Simulation summary

* bare cubic TaN(100), distorted, surface N atom (bonded to 4 Ta, and to Si of the adsorbate; 0.6 Å below the adsorbate-free surface's top heavy atom) beside reacted SiCl2 (split into ClSi (on N and Ta) and Cl (on Ta)), coverage 0.65 per nm²: r2SCAN+rVV10 (remark: the thin slab distorts; the surface is metastable, as it has a lower form; includes a rearrangement of the slab; other products may be lower) shortest N–Ta bond length 2.11 Å, longest N–Ta bond 2.60 Å, r(N_surf–Si_ads) 1.81 Å